PdZrF₆ (space group P-31c) / DFT-r2SCAN / phonon free energy at 50 K: 48 meV per atom / phonon free energy at 100 K: 45 meV per atom / phonon free energy at 200 K: 31 meV per atom / phonon free energy at 298 K: 7 meV per atom / phonon free energy at 600 K: -104 meV per atom / phonon free energy at 1000 K: -309 meV per atom
La2InGaO6 (space group P21/c) / DFT-r2SCAN / phonon free energy at 50 K: 55 meV per atom / phonon free energy at 100 K: 53 meV per atom / phonon free energy at 200 K: 42 meV per atom / phonon free energy at 298 K: 23 meV per atom / phonon free energy at 600 K: -75 meV per atom / phonon free energy at 1000 K: -262 meV per atom
CuRuTeO6 (space group C2/c) / DFT-r2SCAN / phonon free energy at 50 K: 67 meV per atom / phonon free energy at 100 K: 65 meV per atom / phonon free energy at 200 K: 56 meV per atom / phonon free energy at 298 K: 40 meV per atom / phonon free energy at 600 K: -45 meV per atom / phonon free energy at 1000 K: -214 meV per atom
SrCr₄Se₈ (space group R-3m) / r²SCAN+rVV10 / phonon free energy at 50 K: 28 meV per atom / phonon free energy at 100 K: 24 meV per atom / phonon free energy at 200 K: 3 meV per atom / phonon free energy at 298 K: -29 meV per atom / phonon free energy at 600 K: -171 meV per atom / phonon free energy at 1000 K: -418 meV per atom
NaLiB2N2H10 (space group P-1) / DFT-r2SCAN / phonon free energy at 50 K: 206 meV per atom / phonon free energy at 100 K: 206 meV per atom / phonon free energy at 200 K: 200 meV per atom / phonon free energy at 298 K: 191 meV per atom / phonon free energy at 600 K: 142 meV per atom / phonon free energy at 1000 K: 39 meV per atom
Ni₂GaSe₂S (space group Cc) / DFT-r2SCAN / phonon free energy at 50 K: 34 meV per atom / phonon free energy at 100 K: 30 meV per atom / phonon free energy at 200 K: 11 meV per atom / phonon free energy at 298 K: -18 meV per atom / phonon free energy at 600 K: -148 meV per atom / phonon free energy at 1000 K: -381 meV per atom
Ag₂Mn₂GeS₆ (space group C2/m) / DFT-r2SCAN / phonon free energy at 50 K: 35 meV per atom / phonon free energy at 100 K: 30 meV per atom / phonon free energy at 200 K: 11 meV per atom / phonon free energy at 298 K: -18 meV per atom / phonon free energy at 600 K: -151 meV per atom / phonon free energy at 1000 K: -385 meV per atom
Zr₂InC MAX phase / DFT-r2SCAN / phonon free energy at 50 K: 47 meV per atom / phonon free energy at 100 K: 45 meV per atom / phonon free energy at 200 K: 30 meV per atom / phonon free energy at 298 K: 6 meV per atom / phonon free energy at 600 K: -107 meV per atom / phonon free energy at 1000 K: -315 meV per atom